Simulation summary

Within r2SCAN, oxygen at the Σ9 (114)[1-10] symmetric tilt grain boundary in fcc rhodium (one impurity atom per 1.23 nm²) (remark: this method missed its lab check) is found to have a minimum segregation energy over all sites, relative to an interstitial site in bulk Rh (negative if bound) of -1.24 eV.